DFT results

formula  symmetry  case  method  remark  minimum eigenvalue of ΔP_ij = P_ij(saddle) − ⟨P_ij(ground state)⟩, averaged over orientations, P being the elastic dipole tensor (positive for expansion) [eV]  second-largest eigenvalue of the migration dipole tensor P_sad − ⟨P_gs⟩, ground state averaged over its orientations, positive sign for dilation [eV]  max. principal value of the migration dipole tensor, transition state minus orientational average of the ground state (> 0 for expansion) [eV]
o-HfO2  Pca21, #29  Zr(i) diffusion, path: the lowest for long-range travel along one line, charge +4  HSE06  depends on the cell's size; a rival form or path lies close; not checked against measurements  -18.5  -6.9  5.7
Si  -  Mo(i) diffusion, path: the lowest for long-range travel, charge 0  r2SCAN  a change of spin could lower the barrier; this method missed its lab check  6.1  9.4  11.8
beta-Si3N4  -  B(i) diffusion, path: the lowest for long-range travel along one line, charge -1  r2SCAN  a rival form or path lies close; not checked against measurements  -21.1  12.3  27.6
α-Co  -  migration of the Ti(Co)–Va(Co) pair, path: the lowest for long-range travel  PBEsol  a rival form or path lies close; the same calculation in RPBE missed its lab check  -2.6  4.2  6.8
Cu  Fm-3m  Cr migration by the vacancy mechanism, path: the lowest for long-range travel, on Cu's site, paired with a vacancy of Cu  PBEsol  a rival form or path lies close; this method missed its lab check  -1.0  0.0  6.0
4H-SiC  -  migration of the Al(Si)–Va(Si) pair, path: the lowest for long-range travel within one plane, charge -1  PBEsol  a rival form or path lies close; the pair may not be bound; the supercell may bias an open shell's anisotropy; not checked against measurements  3.0  8.1  31.2
m-ZrO2  -  In(i) diffusion, path: the lowest for long-range travel within one plane, charge +1  PBEsol  a rival form or path lies close; not checked against measurements  -9.7  13.8  16.0
anatase TiO2  I41/amd, #141  F(i) diffusion, path: the lowest for long-range travel within one plane, charge +1  HSE06  a rival form or path lies close; not checked against measurements  0.3  1.2  4.4